With SCAN, we obtain for ordered Hf0.75Ti0.25Ir (Imm2) an electronic density of states near the Fermi level (within about 0.2 eV) of 0.572 states/eV per atom.

With r²SCAN+SOC, we obtain for CrIr3 (Pm-3m) (biaxial ε∥ = -1.5%, (110) plane) an electronic density of states near the Fermi level (within about 0.2 eV) of 0.664 states/eV per atom, a largest single-site spin moment (m_max) of 2.392 Bohr magnetons and a maximum on-site orbital magnetic moment (absolute value) of 0.084 Bohr magnetons.

Calculations on W3Ge5As (C2) (on the lattice of Ta3Ge5As) with optPBE-vdW yield an electronic density of states near the Fermi level (within about 0.2 eV) of 0.436 states/eV per atom.

With MS2, we obtain for Ti2C (R-3m) an electronic density of states near the Fermi level (within about 0.2 eV) of 0.667 states/eV per atom and a Fermi-surface average of vF of 2.943 10⁵ m/s.

With BLYP, we obtain for Ti4Cr (I4/m) (biaxial ε∥ = -3%, (001) plane) an electronic density of states near the Fermi level (within about 0.2 eV) of 1.533 states/eV per atom, an energy difference ΔE with respect to the unstrained lattice of 18.89 meV/atom and an avg. in-plane stress (+ = tension) of -6.154 GPa.

Calculations on La3BiAs2 (Immm) with vdW-DF-cx yield an electronic density of states near the Fermi level (within about 0.2 eV) of 0.137 states/eV per atom.

With AM05, we obtain for BaLaCuO4 (I4mm) (+3% (001) biaxial strain, out-of-plane dimension fixed) an electronic density of states near the Fermi level (within about 0.2 eV) of 0.267 states/eV per atom.

With GGA-PBEsol, we obtain for Sb4AlNAs4 (I-4) (-0.5% uniaxial strain along [110]) an electronic density of states near the Fermi level (within about 0.2 eV) of 0.203 states/eV per atom, an energy difference ΔE with respect to the unstrained lattice of 0.068 meV/atom and a uniaxial stress σ (positive in tension) of -0.164 GPa.

With rSCAN, we obtain for Zr2RuSi2 (P4/mbm) an electronic density of states near the Fermi level (within about 0.2 eV) of 0.340 states/eV per atom.

Calculations on LaO2 (I41/amd) with optB88-vdW yield an electronic density of states near the Fermi level (within about 0.2 eV) of 1.966 states/eV per atom and an energy relative to the Immm phase of 461.1 meV/atom.

Calculations on ZrTiSe2Te2 (P3m1) (+1% uniaxial strain along [11-20], other dimensions held) with r²SCAN+D3(BJ) yield an electronic density of states near the Fermi level (within about 0.2 eV) of 0.273 states/eV per atom, an energy difference ΔE with respect to the unstrained lattice of 0.713 meV/atom and a uniaxial stress σ (positive in tension) of 0.920 GPa.

Calculations on Ir2In2B (Immm) (at 4.5 GPa) with AM05 yield an electronic density of states near the Fermi level (within about 0.2 eV) of 0.318 states/eV per atom.

Calculations on ThCr2Si2-type ScCo2Si2 with HSE yield an electronic density of states near the Fermi level (within about 0.2 eV) of 0.250 states/eV per atom.

Calculations on BaAgZn2 (Fm-3m) (constrained to the BaMgZn2 lattice) with optB88-vdW yield an electronic density of states near the Fermi level (within about 0.2 eV) of 0.896 states/eV per atom and a Fermi-surface average of vF of 4.224 10⁵ m/s.

Calculations on NiAuPb2 (P-3m1) (biaxial ε∥ = -3.6%, (10-10) plane) with vdW-DF2 yield an electronic density of states near the Fermi level (within about 0.2 eV) of 0.608 states/eV per atom, a Fermi-surface average of vF of 6.540 10⁵ m/s and an avg. in-plane stress (+ = tension) of -2.158 GPa.

With r²SCAN, we obtain for ScNi4Zn (F-43m) an electronic density of states near the Fermi level (within about 0.2 eV) of 0.595 states/eV per atom, a polarization-averaged intraband plasma energy of 4.041 eV and a mean ρ0 × λ over crystal directions of 11.68 10⁻¹⁶ Ω m².

With r²SCAN, we obtain for CdLaYAl (F-43m) (constrained to the MgLaYAl lattice) an electronic density of states near the Fermi level (within about 0.2 eV) of 0.709 states/eV per atom and a Fermi-surface average of vF of 3.429 10⁵ m/s.

With WC, we obtain for La6LuScO2 (Fm-3m) an electronic density of states near the Fermi level (within about 0.2 eV) of 0.903 states/eV per atom.

Calculations on BaPtGa (P63/mmc) (on the lattice of SrPtGa) with PBEsol+SOC yield an electronic density of states near the Fermi level (within about 0.2 eV) of 0.638 states/eV per atom.

Calculations on MnZnSn2O6 (R3) with LDA yield an electronic density of states near the Fermi level (within about 0.2 eV) of 0.221 states/eV per atom, a spin polarisation of the electronic states near the Fermi level of 97.82 % and a largest single-site spin moment (m_max) of 4.407 Bohr magnetons.

Calculations on Y2PdAg (P4/mmm) with MS1 yield an electronic density of states near the Fermi level (within about 0.2 eV) of 0.720 states/eV per atom.

Calculations on Nb3Fe (Fm-3m) (on the lattice of Nb3Ru) with mBEEF yield an electronic density of states near the Fermi level (within about 0.2 eV) of 0.777 states/eV per atom, a Fermi-surface average of vF of 4.367 10⁵ m/s, a spin polarisation of the electronic states near the Fermi level of -13.41 % and a largest single-site spin moment (m_max) of 2.314 Bohr magnetons.

With HISS, we obtain for SrNi2In3 (P6/mmm) an electronic density of states near the Fermi level (within about 0.2 eV) of 0.454 states/eV per atom.

Calculations on MgHfPd2 (P4/mmm) with WC yield an electronic density of states near the Fermi level (within about 0.2 eV) of 0.566 states/eV per atom and a Fermi-surface average of vF of 5.858 10⁵ m/s.